Simulation summary

tetragonal LiLa2AgO2S2 (P-4m2)
functional: vdW-DF-C09
CBM effective mass: 0.40 m_e

tetragonal BaCu2O2 (I41/amd), uniaxially strained by +2% along [100]
functional: DFT-PBEsol
CBM effective mass: 0.34 m_e

tetragonal SnZrTi2O8 (P422)
functional: LAK
CBM effective mass: 0.65 m_e

tetragonal Mg2AuInS4 (I-42m), +1% isotropic strain within the (001) plane
functional: DFT-PBEsol
CBM effective mass: 0.16 m_e